DFT results

[r²SCAN] TiWO5 [Cm]: electron effective mass m* = 0.82 m₀
[OFR2] La5Ir2 [C2/c]: near-Fermi-level density of states (DOS, window half-width ≈ 0.4 eV) = 1.106 states/eV per atom